At the ωB97M-V/SMD//B3LYP-D4 level, HF-induced Ge–H bond rupture in Ge(OH)<sub>3</sub>-H in aqueous media (associative pathway, 3 additional explicit waters, etchant concentration 1 mol/L) (remark: this method missed its lab check; the change with temperature is unreliable; ωB97M-V's barriers for Ge and SiGe are far above those from measured etch rates) shows an activation free energy at 80 °C (largest rise from the reactants or any earlier minimum) of 131.0 kJ mol⁻¹ and a log10(k<sub>Eyring</sub>/s⁻¹) per bond at 80 °C with 1 mol/L etchant of -6.5.

According to HSE06 on r2SCAN geometries, an O atom (bonded to 2 In and 1 Zn; 3.92 Å from the defect) at interstitial H (charge -1; as a hydroxyl; nearest metals Ga at 2.3 Å, In at 2.6 Å, Zn at 3.0 Å, Ga at 3.1 Å and In at 3.1 Å) in low-density amorphous InGaZnO<sub>4</sub> (4.75 g/cm³) (remark: such values missed their lab check; a learned potential made the glass; metals trap two of the electrons, and in HSE06 such forms are almost never as stable as charge +1) has a C_Q (e²qQ/h) of ¹⁷O of 5.07 MHz.

At the r2SCAN+rVV10//rev-vdW-DF2 level, the reaction 2 NH* → NH2* + N* on Mo/N-terminated β-Mo2N(001) (remark: not checked against measurements) shows an energy of reaction with all species adsorbed separately of 0.10 eV.

According to ωB97M-V//ωB97X-D3(BJ), the gas-phase dissociative ionization e⁻ + IrCp(CO)(py) → IrCp(py) + CO⁺ + 2 e⁻ (py: pyridine) (remark: not checked against measurements) has a thermodynamic energy threshold E<sub>thr</sub> at 0 K of 15.22 eV.

According to r2SCAN+rVV10//rev-vdW-DF2, the dissociation of adsorbed SiH(CH<sub>3</sub>)<sub>2</sub> into adsorbed Si(CH<sub>3</sub>)<sub>2</sub> and H on Ru(0001) (remark: the same calculation in rev-vdW-DF2 missed its lab check) has an energy barrier for the surface reaction from the adsorbed initial state of 0.05 eV.

According to DFT (r2SCAN), an O atom (bonded to 3 In and 1 Ga; 3.33 Å from the defect) at an O vacancy holding one H (charge -1; as H on metal; the missing O was bonded to 2 In and 2 Ga; nearest metals In at 2.0 Å, In at 2.3 Å, Ga at 2.3 Å, Ga at 2.3 Å and In at 2.9 Å) in amorphous 3:2:1 indium-gallium-zinc oxide (remark: not checked against measurements; a learned potential made the glass; it may ionize in a larger cell; metals trap two of the electrons, and in HSE06 such forms are almost never as stable as charge +1; without the cell's charged background, about 0.2 eV higher per unit of positive charge; with the core hole its sign may differ) has a ΔE<sub>B</sub>(O 1s, initial state) with respect to the pristine-film O average of 0.09 eV and a change in the atom's initial-state O 1s binding energy on introducing the defect of -0.11 eV.

According to hybrid DFT (HSE06), a V<sub>Al</sub> center in α-aluminum oxide (charge +1, spin 1, about C1 symmetry, nucleus: O with 4 Al at 1.86 to 1.99 Å, 2.3 Å from the atom with the most spin) (remark: the state is in doubt) has a ¹⁷O A-tensor eigenvalue of smallest magnitude of -2.89 MHz, a ¹⁷O A-tensor eigenvalue of intermediate magnitude of -2.97 MHz, an oxygen-17 hyperfine interaction tensor eigenvalue farthest from zero of -35.4 MHz and a core correction A<sub>1c</sub> to the ¹⁷O Fermi-contact hyperfine coupling of 8.80 MHz.

According to optB88-vdW//rev-vdW-DF2, Cp/Mo(111) (surface cell area 1.55 nm²) (remark: not checked against measurements; lies above a mixture of thinner and denser layers in rev-vdW-DF2) has an average formation energy per adsorbate at a coverage of 3.2 nm⁻², relative to gas-phase CH<sub>4</sub> and H<sub>2</sub> of 4.34 eV.